First-principles data

Q: What does r2SCAN+rVV10 give for amorphous Al80Mg14Ta6 oxide (remark: a learned potential made the glass; this method failed its lab check; its conductivities tend to be low)?
A: The κ$_{AF}$ at 100 K is 0.517 W/m·K, the κ$_{AF}$ at 150 K is 0.822 W/m·K, the κ$_{AF}$ at 200 K is 1.06 W/m·K, the κ$_{AF}$ at 250 K is 1.23 W/m·K, the κ$_{AF}$ at 400 K is 1.51 W/m·K and the κ$_{AF}$ at 500 K is 1.61 W/m·K.